tetragonal LaTaGe (1 0 0) in P4/nmm, #129, 4.0 Å thick | DFT-PBEsol | theoretical energy band gap 0.00 eV
ThNI, sheet | r2SCAN+rVV10 | theoretical largest E_g near the Fermi energy 3.199 eV | theoretical electronic gap between occupied and empty levels 3.199 eV